Simulation summary

With GGA-PBEsol, we obtain for the (100) facet of MgMo2Si2 in P4/mbm, no. 127 (9.9 Å thick film) a γ_surf of 2.65 J m⁻².
With GGA-PBEsol, we obtain for YSc2Al6 in P6/mmm a formation enthalpy of -0.47 eV/atom.
With r²SCAN, we obtain for Ca4AgAu2Bi in R-3m, no. 166 a Debye temperature (elastic) of 178.6 K.
Calculations on the (11-20) surface of VMo2C2 in R-3m (7.4 Å film) with GGA-PBEsol yield a WF of 4.16 eV.
Calculations on the (10-10) surface of Ca2YGa6 in P6/mmm (12.7 Å film) with HSE (remark: doubtful: it includes the strain energy of another functional's geometry) yield a γ_surf of 0.95 J m⁻².
With DFT-LDA, we obtain for the (10-11) facet of LiSnAs in R-3m, no. 166 (14.4 Å thick film) (remark: doubtful: it includes the strain energy of another functional's geometry) a γ_surf of 0.51 J m⁻².
With SG4, we obtain for Ga substituting for Ge in Ag2GeS3 in Cmc21 (1 in 6) (remark: doubtful: it includes the strain energy of another functional's geometry) a ΔE_sub of -0.38 eV.
Calculations on a neutral V_Zn center (5-fold site) in CuZn2WO6 in P1, no. 1 (calculated in a cell of 30 atoms) with AM05 yield a total spin moment ms of the cell of 1 Bohr magnetons and a largest on-site spin moment of 0.488 Bohr magnetons.
With r²SCAN, we obtain for a neutral V_Ga center in BaAg2GaGe in P4/nmm, no. 129 (calculated in a cell of 30 atoms) a DOS within ~0.4 eV of EF of 0.543 states/eV per atom.
With HSE, we obtain for the (001) facet of Y3Te2S2 in C2/m, no. 12 (14.4 Å thick film) a WF of 4.02 eV.
Calculations on Sc2SbTe in P4/mmm, no. 123 with PET-OMAD-S (machine-learned potential) yield a V/N of 24.4 A^3/atom.
With PET-OMAD-S (machine-learned potential), we obtain for a Pb_Nb center in NbS (niobium(II) sulfide) in P3m1, no. 156 (1-in-18 replacement) a ΔE_sub of 3.65 eV.
With PBEsol+SOC, we obtain for Hf6MnAs2 in P-62m, no. 189 a DOS within ~0.4 eV of EF of 0.797 states/eV per atom, a largest on-site spin moment of 0.788 Bohr magnetons and a largest magnitude of the atomic orbital moment μL of 0.024 Bohr magnetons.
Calculations on Ta4FeZn in P4/mcc, no. 124 with HSE12 yield a theoretical E_gap of 0.00 eV.
With r²SCAN, we obtain for a neutral V_Ti center (next to 8 Rh and 4 Ti) in Ti5MnRh6 in P2/m, no. 10 (calculated in a cell of 24 atoms) an avg. 1NN radial relaxation around the defect (+ outward, − inward) of -0.017 Å and a maximum host-atom displacement of 0.242 Å.
Calculations on a P_S center in Y5Se5S2 in C2/m, no. 12 (1-in-6 replacement) with GGA-PBEsol yield a ΔE_sub of 1.66 eV.
Calculations on the (001) facet of Y2Al3Si2 in C2/m, no. 12 (6.4 Å thick film) with GGA-PBEsol yield a WF of 3.64 eV.
With r²SCAN, we obtain for a Cu_Mn center (site 1 of 2) in Mn4CoNi15 in P4/mmm, no. 123 (doped with 25% copper) a lattice parameter a of 3.524 Å, a unit-cell parameter c of 17.66 Å, an avg. dopant–NN distance (12 neighbors) of 2.485 Å and a relative change in volume per atom of -0.974 %.
With DFT-LDA, we obtain for Ag substituting for Pd in Co5Pd in P-3m1 (25% Ag) a DOS within ~0.4 eV of EF of 1.071 states/eV per atom, a spin polarization ratio near the Fermi energy of -43.53 %, a total spin moment ms of the cell of 32.7 Bohr magnetons and a largest on-site spin moment of 1.717 Bohr magnetons.
Calculations on the (110) facet of HgZnTe2 in I-42d, no. 122 (13.4 Å thick film) with HSE12s (remark: doubtful: it includes the strain energy of another functional's geometry) yield a γ_surf of 0.21 J m⁻².
Calculations on a neutral V_O center (site 3 of 3) in BiGaO3 in Pmc21, no. 26 (30-atom simulation cell, with respect to the elemental phases) with DFT-LDA (remark: doubtful: it includes the strain energy of another functional's geometry) yield a defect formation enthalpy ΔHf of 4.50 eV.
Calculations on a Nb_W center in a sheet of Ag2WSe4 (1-in-4 replacement) with GGA-PBEsol yield a WF of 5.51 eV.
With r²SCAN, we obtain for a neutral Mg-on-Sn antisite (site 3 of 4) in a sheet of MgSn4ZnO6 (36-atom cell) (remark: doubtful) a VBM depth below vacuum of 5.32 eV.
With HISS+SOC, we obtain for the (110) facet of CuBiSF2 in Cmcm, no. 63 (11.0 Å thick film) a theoretical E_gap of 3.57 eV.